Q: What does r2SCAN+rVV10 give for the reaction SiH3Cl → SiH3* + Cl* on amorphous HfO2 with 6.7 OH/nm² (1.19 nm² supercell) (remark: one patch of a glass that a learned potential made)?
A: The Si-O distance at the transition state (a bond that the reaction forms) is 1.73 Å, the Cl-Hf distance at the transition state (a bond that the reaction forms) is 4.45 Å, the Si-Cl distance at the transition state (a bond that the reaction breaks) is 3.01 Å, the lower bound on the transition state's imaginary frequency is 57 cm-1 and the zero-point correction to the transition-state energy (relative to the separated reactants) is -0.01 eV.